First-principles data

According to r²SCAN, an In atom (bonded to 5 O; to 6 O without the defect; 3.76 Å from the defect) at an O vacancy holding one H (charge -1; as H on metal; the missing O was bonded to 3 In and 1 Ga; nearest metals In at 2.1 Å, In at 2.3 Å, Ga at 2.4 Å, In at 2.6 Å and Ga at 3.7 Å) in InGaZnO4 with an amorphous structure (remark: not checked against measurements; a learned potential made the glass; metals trap two of the electrons, and in HSE06 such forms are almost never as stable as charge +1; without the cell's charged background, about 0.2 eV higher per unit of positive charge; with the core hole its sign may differ) has an initial-state chemical shift of the In 1s binding energy from its mean in the defect-free film of -0.10 eV and an In 1s binding energy shift without final-state effects, relative to the same atom in the absence of the defect of -0.01 eV.